First-principles data

At the vdW-DF2 level, ordered Ba0.5Sr0.5TaO3 (P4/mmm, no. 123) shows a frequency of the lowest Γ-point optical mode (negative values denote imaginary frequencies) of 77.28 1/cm.

At the r²SCAN level, Ga2Se2Te (I41md, no. 109) (+1% uniaxial strain along [001], other dimensions held) shows a frequency of the lowest Γ-point optical mode (negative values denote imaginary frequencies) of 44.34 1/cm, a one-third of the trace of the high-frequency dielectric tensor of 6.190, a long-wavelength index of refraction (isotropic average) of 2.488 and a birefringence Δn (ne − no) of -0.090.

At the PET-MAD-S 1.6 (machine-learned potential) level, LaAg3Si2 (Cmmm) shows a frequency of the lowest Γ-point optical mode (negative values denote imaginary frequencies) of -136.8 1/cm.

At the r²SCAN level, AgPd (P4/mmm, no. 123) (3 + 3 superlattice) shows a resistivity ρ at 300 K of 9.0 μΩ cm.